With DFT-LDA, we obtain for ZnSc2S2Se2 (space group Cmm2) an atomic volume of 24.4 Å³ per atom.
Calculations on ordered Ge2.5Si0.5N4 (space group Pm) (+2% (100) biaxial strain, out-of-plane dimension fixed) with PBE+D3(BJ) yield a calculated smallest valence-to-conduction band gap at the same k-point of 2.216 eV.
With WC, we obtain for a sheet of HfS2 a directionally averaged hole effective mass (harmonic mean) of 0.237 m_0.
Calculations on AuAg2Cu2In7 (space group P2) ((001) biaxial strain, ε = -3%) with DFT (r2SCAN) yield a calculated band gap E_g of 0.00 eV.
Calculations on ordered Sn0.625Si0.375 (space group P-43m) with B3PW91 yield a calculated band gap E_g of 0.88 eV.
Calculations on ordered Sn0.25Ge0.625Si0.125 (space group Pm) (uniaxially strained by +4.5% along [100]) with DFT (PBEsol) yield an atomic volume of 25.8 Å³ per atom.
With PET-OMat-S (machine-learned potential), we obtain for In6PAs5 (space group P3m1) an atomic volume of 29.1 Å³ per atom.
With GW (G0W0 from PBE), we obtain for ordered Ga0.5Al0.5As (space group Pmc21) a calculated band gap E_g of 1.75 eV.
Calculations on Hf4AgZnAl6 (space group C2/m) (+1.5% [010]/[100] shear strain) with MACE-MPA-0 (machine-learned potential) yield a ΔE vs. the undeformed cell of 1.015 meV per atom and a shear stress of 1.245 GPa.
With PET-MAD-S 1.6 (machine-learned potential), we obtain for Hg2PbP2 (space group P-4m2) (remark: without LO-TO splitting) a top zone-centre optical mode of 198 1/cm.
With DFT (PBE), we obtain for Tm2Co17B3 (space group R-3m) (remark: 4f levels left out) a calculated E_CBM − E_VBM over the mesh k-points only (may exceed the true E_g, taken as 0 if below 0.1 eV) of 0.00 eV.
With DFT (r2SCAN), we obtain for NbZrCN (space group P4/mmm) (at 8 GPa) a D(E_F) of 0.328 states/eV per atom and a mean Fermi speed of 8.385 10⁵ m/s.